First-principles data

Formula  Symmetry  Case  Theory  Onset energy of strong light absorption (abs. coeff. 10/μm) [eV]  Optical reflectivity at a wavelength of 589 nm [%]  Real part of the complex refractive index at 589 nm  Extinction coefficient at 589 nm  Real part of the complex refractive index at 193 nm  Extinction coefficient at 193 nm  measured
rhombohedral S  R-3  (11-20) in-plane biaxial strain of -1.5%  DD-r2SCANH  4.812  15.91  2.328  0.000  2.497  1.511  unstrained S (orthorhombic, Fddd): refractive index = 2.04 (at 589 nm, anisotropic crystal)